Computed values

Q: What does PET-MAD, anharmonic (SCPH), static frequency at 300 K, on a structure that the potential relaxed and DFT didn't give for Li2SrGeS4 (I-42m) (temperature: 300)?
A: The static ω(Γ) of the lowest optical branch at T = 300 K (SCPH, MLIP) is 104 cm-1.